DFT results

Within r2SCAN+rVV10, ZnAl2Se4 (I-4) is found to have a formation energy per atom of -0.98 eV atom⁻¹.